Computed values

* Cs₂NpBr₂Cl₄ (I4/mmm): r2SCAN+rVV10 shifted to the HSE06 gap n_∞ 1.75, electronic contribution to the dielectric constant 3.07, real refractive index (589 nm) 1.78, long-wavelength Δn 0.028, Δn at 589 nm 0.034, Abbe value 34
* CsNp(SO4)2 (P21/c): r2SCAN shifted to the HSE06 gap n_∞ 1.65, electronic contribution to the dielectric constant 2.71, real refractive index (589 nm) 1.66, long-wavelength Δn 0.021, Δn at 589 nm 0.021, Abbe value 70
* ZnGeF₄ (P1̄): r2SCAN+rVV10 shifted to the HSE06 gap n_∞ 1.67, electronic contribution to the dielectric constant 2.77, real refractive index (589 nm) 1.69, long-wavelength Δn 0.064, Δn at 589 nm 0.073, Abbe value 37
* BaMgVF6 (P-31c): r2SCAN+U shifted to the HSE06 gap n_∞ 1.46, electronic contribution to the dielectric constant 2.12, real refractive index (589 nm) 1.46, long-wavelength Δn 0.006, Δn at 589 nm 0.007, Abbe value 80
* Rb2CaFeF6 (I4/mmm): r2SCAN+U shifted to the HSE06 gap n_∞ 1.49, electronic contribution to the dielectric constant 2.22, real refractive index (589 nm) 1.50, long-wavelength Δn 0.002, Δn at 589 nm 0.002, Abbe value 84
* NaPtRhO₄ (Imma): r2SCAN shifted to the HSE06 gap n_∞ 2.37, electronic contribution to the dielectric constant 5.61, real refractive index (589 nm) 2.51, long-wavelength Δn 0.039, Δn at 589 nm 0.041, Abbe value 11
* Na₃CdIn₃Cl₈ (R3̄m): r2SCAN+rVV10 shifted to the HSE06 gap n_∞ 1.91, electronic contribution to the dielectric constant 3.67, real refractive index (589 nm) 1.99, long-wavelength Δn 0.033, Δn at 589 nm 0.015, Abbe value 15
* C₁₀H₁₂N₄O₅S₂Zn (C2/c): r2SCAN+rVV10 shifted to the HSE06 gap n_∞ 1.76, electronic contribution to the dielectric constant 3.10, real refractive index (589 nm) 1.80, long-wavelength Δn 0.205, Δn at 589 nm 0.231, Abbe value 28
* C₁₁H₁₇NO₂ (P2₁): r2SCAN+rVV10 shifted to the HSE06 gap n_∞ 1.68, electronic contribution to the dielectric constant 2.81, real refractive index (589 nm) 1.70, long-wavelength Δn 0.141, Δn at 589 nm 0.157, Abbe value 34
* Rb₂Cu₂PdBr₆ (C2/m): r2SCAN+rVV10 shifted to the HSE06 gap n_∞ 2.17, electronic contribution to the dielectric constant 4.70, real refractive index (589 nm) 3.10, long-wavelength Δn 0.509, Δn at 589 nm 2.054, direct absorption onset at α = 1 μm⁻¹ 1.84 eV
* RbCuAuCl6 (P1): r2SCAN+rVV10 shifted to the HSE06 gap n_∞ 1.95, electronic contribution to the dielectric constant 3.78, real refractive index (589 nm) 2.08, long-wavelength Δn 0.461, Δn at 589 nm 0.646, direct absorption onset at α = 1 μm⁻¹ 2.66 eV
* C₂H₃Cl₃GaN (Pnma): r2SCAN+rVV10 shifted to the HSE06 gap n_∞ 1.62, electronic contribution to the dielectric constant 2.63, real refractive index (589 nm) 1.64, long-wavelength Δn 0.054, Δn at 589 nm 0.057, Abbe value 46
* beta-KCeF₄: r2SCAN+U shifted to the HSE06 gap n_∞ 1.50, electronic contribution to the dielectric constant 2.24, real refractive index (589 nm) 1.50, long-wavelength Δn 0.013, Δn at 589 nm 0.013, Abbe value 100
* Sr₄Al₆CrO₁₆ (I4̄m2): r2SCAN shifted to the HSE06 gap n_∞ 1.65, electronic contribution to the dielectric constant 2.72, real refractive index (589 nm) 1.68, long-wavelength Δn 0.003, Δn at 589 nm 0.003, Abbe value 33
* (NH₄)₂TiF₅ (Pnma): r2SCAN+U+rVV10 shifted to the HSE06 gap n_∞ 1.49, electronic contribution to the dielectric constant 2.21, real refractive index (589 nm) 1.50, long-wavelength Δn 0.040, Δn at 589 nm 0.040, Abbe value 69
* chromium(III) sulphate (R3̄): r2SCAN+U shifted to the HSE06 gap n_∞ 1.72, electronic contribution to the dielectric constant 2.95, real refractive index (589 nm) 1.74, long-wavelength Δn 0.002, Δn at 589 nm 0.002, Abbe value 38